First-principles data

| Compound | Symmetry | Method | Remark | ΔE_f [eV/atom] |
|---|---|---|---|---|
| O9PbSn2Sr3 | P-3m1 | GGA-PBEsol | - | -2.10 |
| Ni6PdPt | Cm | GGA-PBEsol | - | -0.02 |
| Al4CaCuPtSr | P1 | GGA-PBEsol | - | -0.56 |
| Fe2Mn2Ni6PdPt5 | Fmm2 | PET-OMat-S (machine-learned potential) | - | -0.22 |
| CdMgPd2Sr | I-4m2 | GGA-PBEsol | - | -0.51 |
| WTiSn2Se8 | C2/m | WC | doubtful: it includes the strain energy of another functional's geometry | -0.50 |
| B2NP | Pm | rSCAN | doubtful: it includes the strain energy of another functional's geometry | -0.30 |
| As2BaIn4 | C2/m | N12 | doubtful: it includes the strain energy of another functional's geometry | -0.20 |